DFT results

LDA gives Al₂NP [Amm2] an electronic density of states near the Fermi level (within about 0.4 eV) of 0.051 states/eV per atom.

r2SCAN predicts that Nb₃HfO₈ [Immm] (P = 6 GPa) has an electronic density of states near the Fermi level (within about 0.4 eV) of 0.416 states/eV per atom.

BLYP gives Bi₂ZnAlCu₁₂ [P6̄m2] (uniaxial strain ∥ [112̄0]: -0.8%) an electronic density of states near the Fermi level (within about 0.4 eV) of 0.303 states/eV per atom.

PBE gives TiWTa₄C₆ [P3m1] an electronic density of states near the Fermi level (within about 0.4 eV) of 0.327 states/eV per atom.